crystal  space group  system  method  remark  result
InGaZnO4 in a low-density amorphous state at 4.75 g/cm³  -  O atom (neighbours Zn at 2.05 Å (which has 4 O), In at 2.17 Å (5 O), In at 2.19 Å (3 O), In at 2.30 Å (6 O); 2.94 Å from the defect) at an O vacancy (charge 0; the missing O was bonded to 2 In and 1 Zn; nearest metals In at 1.8 Å, Zn at 2.2 Å, In at 2.5 Å, Ga at 3.3 Å and In at 3.6 Å)  HSE06 ΔSCF on r2SCAN geometries  not checked against measurements; a learned potential made the glass; includes a lasting rearrangement of the glass  O 1s chemical shift in binding energy, referenced to the average of all O sites in the defect-free film 0.14 eV
reaction Al(N(CH3)2)2(Me-amd)* → Al(N(CH3)2)2* + Me-amd* on Al-terminated θ-CuAl2(001)  -  Me-amd: N,N'-dimethylacetamidinate  harmonic transition-state theory on optB88-vdW//rev-vdW-DF2  the same calculation in rev-vdW-DF2 missed its lab check on barriers  log10 k_fwd (s⁻¹) at 200 °C 7.2; log10 k_fwd (s⁻¹) at 300 °C 8.6; log10 k_fwd (s⁻¹) at 400 °C 9.6; log10(k_rev/s⁻¹) at 300 °C, per site at unit coverages 4.3; base-10 logarithm of the reactive sticking coefficient at 300 °C 0.0
diamond cubic Si  Fd-3m  interstitial O next to interstitial O, charge 0, atom: O with 2 Si at 1.62 to 1.65 Å, part of the defect  PBEsol ΔSCF on r2SCAN geometries  such values missed their lab check; one k-point can split like atoms by about 0.3 eV  O 1s core-level shift with respect to the oxygen interstitial in the 0 charge state 0.04 eV
the C54 TiSi2(001) / about 5 Å of melt-quenched TaN / C54 TiSi2(001) junction  -  the lowest in energy of 3 small samples, listed from the bottom up, close-packed rows parallel, with a the shortest axis and c the longest  GGA-PBEsol  the same calculation in r2SCAN missed its lab check; a learned potential made the glass; the film is partly ordered; the film has reacted with the leads; the parted faces rebuild  work of separation after relaxation at the weakest rigid cleavage plane 3.21 J/m^2
Al(tBu)3 adsorbed on hydroxylated α-Al2O3(0001), with 15.3 bridging OH per nm²  -  coverage 0.73 per nm², intact  r2SCAN+rVV10  a bond of the surface opens  distortion energy of the surface on adsorption 1.63 eV; ΔE_def of the adsorbate 0.83 eV; interaction energy of adsorbate and substrate frozen in their adsorbed geometries -3.39 eV; nonlocal dispersion component of E_ads -0.79 eV
a shorted capacitor of tetragonal (P4mm) KNbO3 (001) between Co-ended CoAl(001) electrodes  -  17 cation planes thick, ending in NbO2, CsCl-type CoAl strained to fit the film, abrupt single-domain model, planes counted from the interface that the polarization points away from  r2SCAN+rVV10  not checked against measurements  avg. cation Bader charge, cation plane no. 7 2.87 e; avg. cation Bader charge, cation plane no. 8 0.83 e; avg. cation Bader charge, cation plane no. 9 2.87 e; avg. cation Bader charge, cation plane no. 10 0.83 e; avg. cation Bader charge, cation plane no. 11 2.87 e; avg. cation Bader charge, cation plane no. 12 0.83 e
gaseous SnCl3(SMe)  -  name: trichloro(methanethiolato)tin  B2GP-PLYP-D3(BJ)//ωB97X-D3(BJ)  not checked against measurements  IE_v 9.82 eV; IP_ad 9.32 eV; EA (vertical) 0.95 eV; adiabatic electron affinity 2.12 eV; anion vertical electron detachment energy (VEDE) 3.40 eV
α-cristobalite SiO2(101) with 4.9 single silanols per nm²  -  reaction O-H* + SiH3(NSi2H6) → O-SiH2(NSi2H6)* + H2 (first ligand exchange), 1.63 nm² cell  r2SCAN+rVV10  not checked against measurements  energy change on reactant adsorption (adsorbed minus separated) -0.53 eV; reaction energy with reactants and products at infinite separation -1.43 eV; ΔE (separated reactants → adsorbed products, before desorption) -1.30 eV
amorphous indium gallium zinc oxide (In:Ga:Zn = 3:2:1 in atomic ratio) with interstitial oxygen  -  at a site where it rests at charge 0 as a peroxide ion, with O bonded to Ga at 1.91 Å, In at 2.16 Å, and O bonded to Zn at 1.98 Å, Ga at 2.01 Å  HSE  a learned potential made the glass; not checked against measurements, and a related check on crystals missed; the RPA puts such levels lower in energy; one site in one model  (0/2-) defect level below the bottom of the conduction band 0.87 eV
W  No. 229  free-standing wire, 1.01 nm across and running along [100],, 16 atoms per repeat  RPBE on rescaled r2SCAN geometries  not checked against measurements  energy ΔE above the bulk crystalline phase (T = 0 K) 1.322 eV per atom; excess energy per unit nominal surface area at 0 K 3.30 J/m^2
gaseous RuCl4  -  10 Pa in 100 Pa of N2  ωB97M(2)//PBE0-D3(BJ)  not checked against measurements; a ground state's spin is unsure  common logarithm of the equilibrium monomer content at 100 °C, as a fraction of formula units -0.7; common logarithm of the equilibrium monomer content at 200 °C, as a fraction of formula units 0.0; common logarithm of the equilibrium monomer content at 300 °C, as a fraction of formula units 0.0; common logarithm of the equilibrium monomer content at 400 °C, as a fraction of formula units 0.0
In-Ga-Zn oxide (amorphous, 3:1:2 metal atomic ratio)  -  O atom (neighbours In at 2.05 Å (which has 4 O), In at 2.13 Å (6 O), In at 2.16 Å (5 O); 2.76 Å from the defect) at an O vacancy (charge +1; the missing O was bonded to 2 In and 1 Ga; nearest metals In at 1.9 Å, In at 2.1 Å, Ga at 2.3 Å, In at 3.3 Å and In at 3.7 Å)  r²SCAN  a learned potential made the glass; it may ionize in a larger cell; this form is never the stable one in HSE06  spin-up minus spin-down s-electron count in the atomic PAW sphere 0.005 electrons; p spin population ρp inside the atom's PAW sphere 0.053 electrons
monoclinic HfO2, space group P21/c, doped with neodymium (6.25% of cation sites) and containing 1.56% compensating oxygen vacancies  -  clamped to the polar phase's (001) plane at -2% biaxial strain, in its own lowest orientation, one quasi-random Hf30Nd2O63 cell  r2SCAN+rVV10  -  crystallographic density 10.244 g/cc; effective frequency of the polar phonons 351 cm^-1
H-covered Ge(001)-2×1, strained by −3.0% in its plane  -  reaction H* + H* → H2(g) (recombinative desorption; both atoms leave one Ge atom) with both atoms from the first of two neighbouring top atoms that aren't dimerised (GeH-H and GeH-H), 2.41 nm² cell  transition-state theory on RPBE//r2SCAN+rVV10  r2SCAN+rVV10 missed its lab check on barriers  log₁₀ of the first-order rate constant for barrier crossing at 300 °C, in s⁻¹ 0.7; log₁₀ of the first-order rate constant for barrier crossing at 400 °C, in s⁻¹ 2.7; log₁₀ of the first-order rate constant for barrier crossing at 500 °C, in s⁻¹ 4.1
In-Zn-O in the amorphous phase (In:Zn at. ratio 1:5)  -  O atom (bonded to 3 In and 1 Zn at 2.14 to 2.26 Å), defect-free, quenched sample 2  LAK on r2SCAN geometries  such values missed their lab check; a learned potential made the glass  ¹⁷O NMR quadrupolar coupling parameter C_Q 3.14 MHz
splitting of chemisorbed CH3C(CH2)(CH3)N into adsorbed CH3C(CH2)CH3 and a nitrogen adatom on Si-terminated Mo3Si(110)  -  -  RPBE//rev-vdW-DF2  -  activation energy from the adsorbed reactant 0.87 eV
P6_3mc AlN  -  (0001) film at +1% biaxial strain  r2SCAN+rVV10  -  ECN of Al 4.0; d_mean(Al), bond length 1.899 angstrom; ECN of N 4.0; d_mean(N), bond length 1.899 angstrom
dissociation of aqueous [WO2(C3H3O4)(OH)(H2O)] into H⁺ and [WO2(C3H2O4)(OH)(H2O)]⁻  -  ligand, in any protonation state: malonate  PBE0-D3(BJ)/SMD//B3LYP-D4 with 12 explicit outer waters  the same calculation in ωB97M-V/SMD missed its lab check; the method's mean absolute error on like measurements is 2.2 log units  acidity constant pK_a at 25 °C -1.9
electron-induced heterolytic dissociation SiCl3(NH3) → SiCl3⁻ + NH3⁺ in the gas phase  -  -  CCSD(T)//ωB97X-D3(BJ)  not checked against measurements  thermochemical threshold at 0 K 7.49 eV
gas-phase dissociative ionization e⁻ + GeMe3(SiCl3) → GeMe3⁺ + SiCl3 + 2 e⁻  -  -  r2SCAN-D4//ωB97X-D3(BJ)  not checked against measurements  thermochemical threshold at 0 K 9.48 eV
fluorinated (110)-oriented rutile GeO2 with surface F densities of 5.6 nm⁻² (terminal) and 5.6 nm⁻² (bridging)  -  surface F atom (bonded to 2 Ge; 0.7 Å below the surface's top heavy atom; one of 6 alike)  HSE06 ΔSCF on r2SCAN+rVV10 geometries  its lab check passed, but had no case like this  EB(F 1s) (E_vac = 0, calibrated to one experimental line) 693.96 eV
gas-phase reaction Si(OMe)3(OtBu) → Si(OMe)2(OtBu) + OMe  -  -  a collision-limit estimate on PBE0-D3(BJ)  not checked against measurements  log10 k∞ (s⁻¹), upper bound, 200 °C -34.1; log10 k∞ (s⁻¹), upper bound, 300 °C -24.7; log10 k∞ (s⁻¹), upper bound, 400 °C -18.1
OsAl  No. 221  diffusion of interstitial boron  PBEsol + harmonic transition-state theory on rescaled r2SCAN geometries and vibrations  not checked against measurements  base-10 logarithm of the diffusivity D (m²/s) at 100 °C -29.1; base-10 logarithm of the diffusivity D (m²/s) at 400 °C -18.6; base-10 logarithm of the diffusivity D (m²/s) at 800 °C -13.7; activation energy for diffusion from the Arrhenius slope at 400 °C 1.76 eV; log10 of the diffusion pre-exponential factor D0 (m²/s) at 400 °C -5.5
gas-phase dissociative electron attachment e⁻ + RhMeCl → RhCl + CH3⁻  -  -  CCSD(T)//ωB97X-D3(BJ)  not checked against measurements  thermochemical threshold at 0 K 2.16 eV
bare Au(111)  -  etch step CHF3(g) → CHF2 (on 1 Au) + F (on 2 Au) (CHF3 breaking its C-F bond), 1.16 nm² cell  transition-state theory on RPBE//r2SCAN+rVV10  not checked against measurements; a structure isn't fully relaxed  log10 r (r in s⁻¹ per free site) from the gas phase at 1 Torr, 25 °C -49.1; log10 r (r in s⁻¹ per free site) from the gas phase at 1 Torr, 250 °C -26.6; log10 r (r in s⁻¹ per free site) from the gas phase at 1 Torr, 600 °C -14.5
aqueous cleavage of the Ti-N bond of Ti(OOH)(OH)2-NHTi(OH)3 (a cluster model of titanium nitride in peroxide) by H2O2 (keeping its O-O bond)  -  3 further explicit waters, etchant at 1 mol/L, a path on which the metal first binds the new group  B3LYP-D4/C-PCM  this method missed its lab check; the metal has fewer neighbors than in many solids, so may react far more easily than its film; the metal may hold too few waters; ωB97M-V's barriers on metals are below measured ones; forms with a further bridge, which can be much lower, were left out  free energy rise between the two structures that determine the ωB97M-V barrier (25 °C) 43.6 kJ/mol
a-MoO3 with 4.1 OH/nm² (Mo native oxide model)  -  reaction O-H* + MoO2Cl2 → O-MoO2Cl* + HCl, 1.46 nm² cell  r2SCAN+rVV10  this method missed its lab check on barriers; from a constrained structure, not a true saddle; one patch of a glass that a learned potential made  activation barrier relative to the adsorbed state 0.96 eV; transition-state level, with the zero of energy at the separated reactants 0.02 eV
the reaction Pt(MeCp)(CH3)3* + H* → Pt(MeCp)(CH3)2* + CH4* on Si-terminated PtSi(011) (axes b < a < c)  -  -  RPBE//rev-vdW-DF2  -  ΔE‡ from the separately adsorbed reactants 1.12 eV
the Σ5 (210)[001] symmetric tilt grain boundary in fcc Cu  -  pulled along its normal at 0 K with the lateral lattice held, 30-site bicrystal 3.6 Å across at its narrowest with boundaries 12 Å apart, 450 eV cutoff  r²SCAN  not checked against measurements; usually a few % past an instability  theoretical tensile strength from the maximum of the normal stress–strain curve 19.2 GPa
In-Zn-O in the amorphous phase (In:Zn at. ratio 1:3)  -  Zn atom (bonded to 4 O; 3.63 Å from the defect) at an O vacancy holding two H (charge +2; as one H on metal and a hydroxyl; the missing O was bonded to 1 In and 3 Zn; nearest metals Zn at 2.0 Å, Zn at 2.3 Å, Zn at 2.4 Å, In at 2.4 Å and Zn at 3.2 Å)  r²SCAN  such values missed their lab check; a learned potential made the glass  electric quadrupole interaction constant C_Q(⁶⁷Zn) -17.4 MHz; EFG asymmetry parameter η 0.87
Ga and Lu co-doped wurtzite AlN (16.7% and 16.7% of cation sites, respectively)  -  stress-free, one quasi-random Al32Ga8Lu8N48 cell  HSE  not checked against measurements  a-axis length 3.224 angstrom; lattice constant c 5.091 angstrom
the gas-phase dissociative ionization e⁻ + Mo(C6H6)(CO)3 → Mo(CO)3 + C6H6⁺ + 2 e⁻  -  -  B2GP-PLYP-D3(BJ)//ωB97X-D3(BJ)  not checked against measurements  thermochemical threshold at 0 K 12.00 eV